Calculated properties

r2SCAN and r2SCAN+rVV10 gives defect chalcopyrite CdGa2Se4 [I-4] (remark: signs depend on the cell's orientation) an electrooptic constant r41 of 3.88 pm/V, an electrooptic constant r63 of 3.17 pm/V, an electrooptic constant r13 of 0.71 pm/V and an electrooptic constant r51 of 0.64 pm/V.
r2SCAN meta-GGA gives BaY2O4 [Cmcm] a phonon contribution to the Helmholtz free energy (T = 50 K) of 51 meV per atom, a phonon contribution to the Helmholtz free energy (T = 100 K) of 49 meV per atom, a phonon contribution to the Helmholtz free energy (T = 200 K) of 37 meV per atom, a phonon contribution to the Helmholtz free energy (T = 298 K) of 16 meV per atom, a phonon contribution to the Helmholtz free energy (T = 600 K) of -86 meV per atom and a phonon contribution to the Helmholtz free energy (T = 1000 K) of -278 meV per atom.